Within dielectric-dependent r2SCAN hybrid on r2SCAN geometries, silicon interstitial at the 90-degree C-core basal-plane Shockley partial in SiC (carborundum) (No. 186) (4H polytype, Burgers vector 1/3⟨1-100⟩, line along ⟨11-20⟩, glide plane (0001), core structure: glide set, with the single-period reconstruction, one defect per 12.3 Å of line) (remark: the same calculation in r2SCAN missed its lab check in Si; may include the metastable core's own relaxation) is found to have a defect–dislocation binding energy at midgap E_F, q = 0 at the core and q = +2 in the bulk, positive for attraction of 6.58 eV. Within r²SCAN, As on N's site at the threading edge (a-type) dislocation in GaN (P63mc) (Burgers vector 1/3⟨11-20⟩, line along [0001], glide plane (1-100), core structure: 8 ring, one defect per 10.4 Å of line) (remark: this method missed its lab check in Si; the clean core has a lower form, which was corrected for; the core shifts or is rebuilt, so it depends on the defects' spacing) is found to have a dislocation binding energy for a Fermi level 0.5 eV above the valence band maximum, positive if attractive of 4.49 eV and a dislocation binding energy for a Fermi level 2.03 eV above the valence band maximum, positive if attractive of 3.75 eV. Within HSE06 on r2SCAN geometries, V_In at the In core of the 90° Shockley partial dislocation in InP (indium monophosphide) (No. 216) (Burgers vector 1/6⟨112⟩, line along ⟨110⟩, glide plane (111), core structure: glide set, with the double-period reconstruction, one defect per 16.7 Å of line) (remark: the same calculation in r2SCAN missed its lab check in Si; includes the potential of a charged line, which depends on the cell; a neighbour fills the vacancy at the core or in the bulk) is found to have a binding energy to the dislocation in charge state +1 (positive = attractive) of 2.30 eV. V_Al at the Al core of the 90° Shockley partial dislocation in AlAs (aluminium arsenide) (No. 216) (Burgers vector 1/6⟨112⟩, line along ⟨110⟩, glide plane (111), core structure: glide set, with the double-period reconstruction, one defect per 16.1 Å of line) was studied in dielectric-dependent r2SCAN hybrid on r2SCAN geometries (remark: the same calculation in r2SCAN missed its lab check in Si; includes the potential of a charged line, which depends on the cell), where its defect–dislocation binding energy at midgap E_F, q = +1 at the core and q = -2 in the bulk, positive for attraction equals 3.45 eV.